First-principles data

When S substituting for Ru at the coincidence interface of RuAl(110) with Si-terminated 3C-SiC(111) (most stable site, one solute atom per 1.64 nm², matched at 13:20 surface cells, rotated by 16.1°, SiC strained by 0.8% and -1.3%) is calculated with r2SCAN (remark: an idealized interface, with no sites tried inside the SiC; the host has moments that may be an artifact), the shortest S-Si distance from the solute is 2.14 Å, the shortest S-Ru distance from the solute is 2.40 Å, the shortest S-Al distance from the solute is 2.40 Å, the Bader charge of the S solute is -1.49 e, the Hirshfeld magnetic moment of the S solute is 0.00 μB and the Voronoi volume of the S solute is 15.9 Å³.